First-principles data

At the r2SCAN level, Mg2Ni2Ge (Immm) shows a second-order elastic constant C44 of 31.8 GPa, a second-order elastic constant C55 of 39.6 GPa and a second-order elastic constant C66 of 86.6 GPa. According to r2SCAN, Sr2Mo3As3 (P-6m2) has a mean atoms-in-molecules (AIM) charge on Sr of 1.39 e, a mean atoms-in-molecules (AIM) charge on Mo of 0.48 e and a mean atoms-in-molecules (AIM) charge on As of -1.40 e. At the r2SCAN level, HfRhPdCu (F-43m) shows a shortest Hf–Pd bond length of 2.70 Å, a shortest Hf–Rh bond length of 2.70 Å and a shortest Rh–Cu bond length of 2.70 Å. At the r²SCAN+U level, PbMn(PO4)2 (C2/m) shows a pressure derivative of the band gap of 52.5 meV/GPa, a theoretical bandgap volume deformation potential α_V of -3.88 eV, a theoretical derivative of the smallest direct gap with respect to ln V of -3.30 eV, a relative change in magnetic moment per unit volumetric strain, (dM/M)/(dV/V) of 0.25 and a bulk modulus under hydrostatic loading of 74.1 GPa. At the r2SCAN level, Ba3Ag2Au4 (C2/m) shows a G-modulus of 18.1 GPa, a Young's modulus of elasticity of 48.0 GPa, a Poisson ratio (ν) of 0.33, a density of 9.09 g/cc, a bulk modulus under hydrostatic loading of 42.7 GPa and an elastic anisotropy (universal index) of 0.45. According to HSE06, C3H15Cl3MnNO3P (P21) has a theoretical E_gap of 5.3 eV. At the r²SCAN+rVV10 level, GdErCl6 (C2) (remark: 4f levels left out) shows a theoretical E_gap of 4.1 eV. According to r²SCAN shifted to the HSE06 gap, BiCu2O4 (I41/a) has a n_∞ of 3.13, a high-frequency dielectric constant of 9.77, a real part of the complex refractive index at 589 nm of 3.45, a double refraction at long wavelengths of 0.675, a birefringence value (Δn) at λ = 589 nm of 0.731 and an energy at which direct absorption first reaches 1 per micrometre of 1.53 eV. At the r2SCAN level, Na4RuN3 (Cc) shows an average spin moment per Ru atom including induced moments of 1 Bohr magnetons. At the r2SCAN level, Ta2Ni2Ru (P4/mbm) shows a closest Ni–Ni contact distance of 2.32 Å, a shortest Ta–Ni bond length of 2.43 Å and a shortest Ni–Ru bond length of 2.67 Å. According to r²SCAN+rVV10, NiZrSnSe3 (Cmcm) has an imaginary part of the dielectric constant due to interband transitions at 3 eV of 11 and an imaginary part of the dielectric constant due to interband transitions at 5 eV of 11. According to r2SCAN, K2CmF6 (Immm) has an electron band mass of 7.70 m_e. According to r2SCAN, CuAu (Pm-3m) has a shortest Cu–Au bond length of 2.66 Å. According to r2SCAN, Cd5(BO3)3F (Cm) has an electron band mass of 0.39 m_e. According to r2SCAN, Cr2Fe3Ge2 (R3m) has an unscreened intraband plasma energy of 2.43 eV, a minimum unscreened plasma energy over polarizations of 1.46 eV, a lowest-energy plasmon of 18.49 eV, a fraction of incident sunlight absorbed by an opaque specimen of 44 %, a luminous transmittance of a 10 nm thick film of 22 % and a width of the hyperbolic frequency range of 0.00 eV. According to r2SCAN, Ag8InSn2 (C2/m) has an unscreened intraband plasma energy of 5.36 eV, a minimum unscreened plasma energy over polarizations of 5.12 eV, a lowest-energy plasmon of 8.99 eV, a −ε_1/ε_2 at 633 nm of 0.64, a fraction of incident sunlight absorbed by an opaque specimen of 28 % and a luminous transmittance of a 10 nm thick film of 23 %. According to r2SCAN, Ca2Nb2O7 (Cmc21) has a second-order elastic constant C44 of 20.0 GPa, a second-order elastic constant C55 of 88.7 GPa and a second-order elastic constant C66 of 68.1 GPa. According to r2SCAN, Ca2HfPt7As3 (I-4m2) has a K_0 of 145 GPa. According to r2SCAN, LuTa3O9 (Pnma) has an E_hull of 21 meV/atom, an E_coh of 7.41 eV/atom, a density of 9.61 g/cc and an E_form (SOC) of -3.264 eV/atom. At the r²SCAN+U level, LiFePtO4 (Imma) shows a second-order elastic constant C11 of 199 GPa, a second-order elastic constant C12 of 63.1 GPa, a second-order elastic constant C13 of 79.6 GPa, a second-order elastic constant C22 of 252 GPa, a second-order elastic constant C23 of 92.5 GPa and a second-order elastic constant C33 of 175 GPa. At the r2SCAN level, Pd2Pt3Ga8 (Cmmm) shows a Pd-4d N(E_F) per eV per Pd atom of 0.23, a Pt-5d N(E_F) per eV per Pt atom of 0.25, a Ga-4s N(E_F) per eV per Ga atom of 0.15 and a Ga-4p N(E_F) per eV per Ga atom of 0.25. According to r2SCAN, RbBa3SbO6 (R-3c) has an E_hull of 0.0 meV/atom, an E_coh of 4.82 eV/atom, a density of 6.02 g/cc and an E_form (SOC) of -2.416 eV/atom. At the r2SCAN level, LiInSiO4 (Pnma) shows an electron band mass of 0.42 m_e. According to r2SCAN, HfPdAu (P4/nmm) has an average interband dielectric loss factor ε″ over the 800–2500 nm band of 12.